r2SCAN+rVV10 predicts that a polar Pca2_1 Hf<sub>0.5</sub>Zr<sub>0.5</sub>O<sub>2</sub>(111) slab between the (0001) faces of two ruthenium electrodes shorted together (6 cation planes thick, ordered alloy, hcp Ru strained to fit the film, abrupt single-domain model, polarization counted from cubic fluorite, with V in place of all the outermost cations and 1/2 O added for each outermost cation at its top interface, polarized away from the top interface, at the interface that the polarization points toward) (remark: not checked against measurements) has a distance from the film's outermost cations to the electrode's first plane of 2.82 Å, a buckling of the electrode's first plane of 0.16 Å, a Bader charge of the nearer half of the electrode of -0.66 e/nm², a mean Bader charge of the film's outermost O of -1.27 e and a greatest height of the film's O beyond its outermost cations of 0.81 Å.
HSE06 gives the zinc–oxygen complex (Zn<sub>Ga</sub>–O<sub>P</sub>) in GaP (charge -1, spin 1/2, about Cs symmetry, nucleus: Zn with 1 O at 2.12 Å and 3 P at 2.38 to 2.40 Å, part of the defect, 3.61 Å from the atom with the most spin) (remark: this charge is never the stable one) a quadrupole coupling eQVzz/h of ⁶⁷Zn of 10.0 MHz, a field-gradient asymmetry η of 0.64, a net spin on the atom (in its Voronoi cell) of 0.021 electrons, a net s spin on the atom (in its PAW sphere) of 0.001 electrons and a net p spin on the atom (in its PAW sphere) of 0.005 electrons.
transition-state theory on RPBE predicts that a single Mg adatom at an A step (with a square microfacet) of Ni(111) (remark: the same calculation in r2SCAN+rVV10 missed its lab check on barriers; the prefactor is assumed, and may be tenfold off) has a rate per path of descending the step by exchange (25 °C) of 0.54 s⁻¹, a rate per path of descending the step by exchange (100 °C) of 180 s⁻¹, a rate per path of descending the step by exchange (250 °C) of 140000 s⁻¹ and a rate per path of descending the step by exchange (400 °C) of 5.4e+06 s⁻¹.
ωB97M-V//ωB97X-D3(BJ) gives the gas-phase ligand exchange TiF4 + In(CH3)3 → Ti(CH3)F3 + In(CH3)2F a Eckart tunneling factor at the highest transition state (100 °C) of 1, a Eckart tunneling factor at the highest transition state (200 °C) of 1, a Eckart tunneling factor at the highest transition state (300 °C) of 1 and a Eckart tunneling factor at the highest transition state (400 °C) of 1.
PBEsol predicts that platinum at an interstitial site (Pt<sub>i</sub>) in rutile SnO<sub>2</sub> (most stable configuration on the diffusion path) (remark: not checked against measurements) has a lowest principal value of the elastic dipole (positive if it expands the crystal) (charge +2, Fermi level at the valence band top) of 7.5 eV, a middle principal value of the elastic dipole (positive if it expands the crystal) (charge +2, Fermi level at the valence band top) of 18.0 eV and a highest principal value of the elastic dipole (positive if it expands the crystal) (charge +2, Fermi level at the valence band top) of 25.8 eV.
RPBE on rescaled rev-vdW-DF2 geometries predicts that Cl* on Si-terminated IrSi(011) (axis order b < a < c, 1.3 nm⁻² of Cl, ground-state site) (remark: the same calculation in rev-vdW-DF2 missed its lab check on pure metals) has an adsorption energy (Cl taken from gaseous HCl minus ½ H2, negative if exothermic) of -1.07 eV.
r2SCAN ΔSCF on r2SCAN+rVV10 geometries gives a C atom (in a molecule with no bond to the surface; bonded to O and Co; one of 6 alike) of intact adsorbed dicobalt hexacarbonyl tert-butylacetylene on amorphous SiO<sub>2</sub> surface with OH at an areal density of 4.1 nm⁻² (at a coverage of 0.69/nm²) (remark: not checked against measurements; one small patch, and a learned potential made the glass; the surface is metastable, as it has a lower form; less sure, as electrons probably drifted into a level that the hole pulls down) a core-level C 1s binding-energy shift (relative to C bonded to O and Co in gaseous CCTBA, a mean over 6 such atoms) of -0.55 eV and a final-state (screening) part of the C 1s shift (relative to C bonded to O and Co in gaseous CCTBA, a mean over 6 such atoms) of -0.57 eV.
r2SCAN predicts that an O atom (bonded to 2 In and 2 Zn; 3.46 Å from the defect) at an O vacancy (charge 0; the missing O was bonded to 2 In, 1 Ga and 1 Zn; nearest metals In at 1.7 Å, Zn at 1.9 Å, Ga at 2.1 Å, In at 2.7 Å and Zn at 3.7 Å) in amorphous 2:1:3 indium-gallium-zinc oxide (remark: not checked against measurements; a learned potential made the glass; with the core hole its sign may differ) has an initial-state O 1s binding-energy shift (relative to its element's mean in the defect-free film) of 0.11 eV and an initial-state O 1s binding-energy shift (relative to the same atom without the defect) of -0.21 eV.
ωB97M-V//ωB97X-D3(BJ) predicts that the reactant complex of the gas-phase ligand exchange Cu(iPr-amd) + SiH2Cl2 → CuH + SiHCl2N(C(CH3)(NCH(CH3)2))(CH(CH3)2) (singlet; iPr-amd: N,N'-diisopropylacetamidinate) (remark: not checked against measurements) has an enthalpy at 298 K relative to the separated reactants of -87.3 kJ/mol.
DD-PBE0 on HSE06 geometries gives titanium at an interstitial site (Ti<sub>i</sub>) in Ge (at the measured lattice, charge +1, spin 3/2, about Td symmetry, nucleus: Ti with 10 Ge at 2.57 to 2.88 Å, part of the defect and with the most spin) a net spin on the atom (in its Voronoi cell) of 1.667 electrons.
r2SCAN+rVV10 predicts that the reaction Si-H* + VO(OiPr)3 → Si-VO(OiPr)2* + iPrOH (ligand exchange on a hydrogen-ended surface) on Si(100)-(2×1) with H-Si-Si-H surface dimers (1.18 nm² surface cell) has a length of the new V-Si bond in the product of 2.50 Å.
harmonic transition-state theory on RPBE//rev-vdW-DF2 predicts that the reaction IrCp(CO)2* → Ir(CO)2* + (Cp)* on Ir(111) precovered with 1.9 (Cp) per nm² (1.61 nm² cell) (remark: the layer has a lower arrangement that the search missed; may be too fast, as any rise to the separated fragments isn't counted) has a log10 of the reaction probability per collision from the gas (300 °C, if the layer doesn't block it) of -8.5.
HSE06 predicts that the vacancy–tantalum complex (Va<sub>O</sub>–Ta<sub>Hf</sub>) in ordered Hf<sub>0.5</sub>Zr<sub>0.5</sub>O<sub>2</sub> in Pc (polar orthorhombic phase, Hf and Zr in alternate (001) planes, charge -2, spin 1/2, on the O site with 1 Hf and 2 Zr at a mean 2.11 Å, about C1 symmetry, nucleus: Zr with 6 O at 2.16 to 2.46 Å and 1 Ta at 2.83 Å, 2.83 Å from the atom with the most spin) (remark: hardly checked against measurements for such a metal; the isotropic part lacks core polarization) has an axial ⁹¹Zr hyperfine coupling b (A∥ = a + 2b) of 3.86 MHz.
r2SCAN gives an O atom (bonded to 4 In; 2.39 Å from the defect) at an O vacancy with one H 2.3 Å away (charge -1; as H on metal; the missing O was bonded to 1 In and 2 Zn; the metals nearest to the vacant site are Zn at 1.5 Å, Zn at 1.6 Å, In at 1.8 Å, In at 3.0 Å and In at 3.7 Å) in amorphous In-Zn mixed oxide with a molar In-to-Zn ratio of 5:1 (remark: not checked against measurements; a learned potential made the glass; it may ionize in a larger cell; metals trap two of the electrons, and in HSE06 such forms are almost never as stable as charge +1; without the cell's charged background, about 0.2 eV higher per unit of positive charge; with the core hole its sign may differ) an initial-state O 1s binding-energy shift (relative to its element's mean in the defect-free film) of -0.48 eV and an initial-state O 1s binding-energy shift (relative to the same atom without the defect) of -0.30 eV.
r2SCAN+rVV10//rev-vdW-DF2 gives CH<sub>3</sub>N(CH<sub>3</sub>)CH<sub>2</sub>CH<sub>2</sub>NCH<sub>2</sub> adsorbed on the (100) facet of NiAl with Al as the terminating layer (remark: the same calculation in rev-vdW-DF2 missed its lab check on binding energies) a harmonic free energy of adsorption at 10 Pa (200 °C) of -2.08 eV, a harmonic free energy of adsorption at 10 Pa (300 °C) of -1.75 eV and a harmonic free energy of adsorption at 10 Pa (400 °C) of -1.42 eV.
PBEsol gives the band of the skeletal bend at Si bonded to three F and two Ru (mixed with the symmetric Ru-Si stretch of Si bonded to three F and two Ru; the higher in wavenumber of 2 such; one mode per cell) at the reacting site before the step F* + SiF3* → SiF4 (earlier: SiF4 dissociates at its bond to F) on bare Ru(0001) surface (cell area 1.0 nm²) (remark: not checked against measurements) an infrared intensity (per cell, field normal to the surface) of 33 km/mol.
r2SCAN+rVV10 gives the band of the rock of NH2 bonded to Al (mixed with the wag of NH2 bonded to Al; the lower in wavenumber of 2 such; one mode per cell) at the reacting site after the step N-H* + Hf(NMe2)4 → N-Hf(NMe2)3* + HNMe2 on AlN(10-10) surface with each top-layer Al capped by one NH<sub>2</sub> and each top-layer N by one H (cell area 0.9 nm²) (remark: noisy force constants; the product may have lower forms; less sure, as it couples to atoms that were held) a harmonic wavenumber of 658 cm-1.
HSE06 gives tantalum at an interstitial site (Ta<sub>i</sub>) in alpha-Al<sub>2</sub>O<sub>3</sub> in R-3c (lowest formation energy configuration for each q) (remark: the supercell may bias an open shell's anisotropy; not checked against measurements) a lowest principal value of the elastic dipole (positive if it expands the crystal) (charge +1, Fermi level at the valence band top) of 33.8 eV, a middle principal value of the elastic dipole (positive if it expands the crystal) (charge +1, Fermi level at the valence band top) of 33.8 eV and a highest principal value of the elastic dipole (positive if it expands the crystal) (charge +1, Fermi level at the valence band top) of 41.5 eV.
r2SCAN gives Ti on Zr's site next to a vacancy of O in monoclinic ZrO2 in P21/c (in its lowest form at each charge) (remark: not checked against measurements) a relaxation volume (charge 0) of -4.0 Å³.
G0W0@ωB97X-D3(BJ)//ωB97X-D3(BJ) predicts that gaseous VPhCl3 (name: trichloro(phenyl)vanadium) (remark: not checked against measurements) has a binding energy of occupied level 19 (counted from the highest, with levels of like energy grouped) of 17.6 eV, a binding energy of occupied level 20 (counted from the highest, with levels of like energy grouped) of 19.7 eV, a binding energy of occupied level 21 (counted from the highest, with levels of like energy grouped) of 20.1 eV, a binding energy of occupied level 22 (counted from the highest, with levels of like energy grouped) of 23.9 eV, a binding energy of occupied level 23 (counted from the highest, with levels of like energy grouped) of 24.7 eV and a binding energy of occupied level 24 (counted from the highest, with levels of like energy grouped) of 26.7 eV.
r2SCAN gives B_Si at the coincidence interface of tetragonal MoSi<sub>2</sub>(110) with elemental Ru(0001) (solute coverage 1 atom per 1.24 nm², 7:19 coincidence cell, 4.2° rotation, Ru strained 1.6% and 1.3%) (remark: not checked against measurements; an idealized interface, with no sites tried inside the Ru) a segregation energy from a substitutional site in bulk MoSi2 (negative if bound) (most stable site) of -0.70 eV.
r2SCAN gives an In atom (bonded to 6 O; 2.98 Å from the defect) at interstitial H (charge +1; as a hydroxyl; nearest metals Ga at 2.3 Å, In at 2.6 Å, In at 2.6 Å, Ga at 2.7 Å and Ga at 2.7 Å) in amorphous In-Ga mixed oxide with a molar In-to-Ga ratio of 1:2 (remark: not checked against measurements; a learned potential made the glass; without the cell's charged background, about 0.2 eV higher per unit of positive charge; with the core hole its sign may differ) an initial-state In 1s binding-energy shift (relative to its element's mean in the defect-free film) of 0.22 eV and an initial-state In 1s binding-energy shift (relative to the same atom without the defect) of 0.04 eV.
G0W0@ωB97X-D3(BJ)//ωB97X-D3(BJ) gives gaseous SiF3(NEt2) (name: (diethylamino)trifluorosilane) a binding energy of occupied level 7 (counted from the highest, with levels of like energy grouped) of 15.0 eV, a binding energy of occupied level 8 (counted from the highest, with levels of like energy grouped) of 15.1 eV, a binding energy of occupied level 9 (counted from the highest, with levels of like energy grouped) of 15.3 eV, a binding energy of occupied level 10 (counted from the highest, with levels of like energy grouped) of 15.6 eV, a binding energy of occupied level 11 (counted from the highest, with levels of like energy grouped) of 15.7 eV and a binding energy of occupied level 12 (counted from the highest, with levels of like energy grouped) of 16.4 eV.
r2SCAN gives F diffusion along the coincidence interface of Cu(111) with bcc Ta(110) (surface cell ratio 14:10, misorientation 10.2°, Ta strain ε1 = 3.1%, ε2 = -2.7%) (remark: this method missed its lab check; an idealized interface) an energy of the substitutional F above the most stable state of F there of 0.32 eV, an energy of the pair of substitutional F and a vacancy on Cu sites above the most stable state of F there of 0.10 eV and an energy of the interstitial F above the most stable state of F there of 0.00 eV.